First-principles data

Task: estimate the HSE result for ZnCrO4 (Cmcm).
Answer: calculated band gap 3.38 eV

Task: estimate the GGA-PBEsol result for SrCd2In (P4/mmm) (wavelength: 532, thickness: 10).
Answer: chroma C* 4, share of sunlight that a flat surface absorbs 20 %, transmittance of daylight through a film 10 nm thick 35 %, width of the hyperbolic range of photon energy 0.00 eV and contrast of the reflectance between polarisations at 532 nm 6 points

Task: estimate the HSE06+D3 result for Y2CBr2 (P-3m1, no. 164).
Answer: formation energy -1.54 eV/atom

Task: estimate the r2SCAN+rVV10 result for CaAc2Te7 (Pmmn, no. 59).
Answer: net magnetic moment 0.00 μB/atom